Simulation summary

1. orthorhombic VTiO4 (Pnc2, no. 30), -3% uniaxial strain along [001]: PET-OMat-S (machine-learned potential) volume 10.3 Å³/atom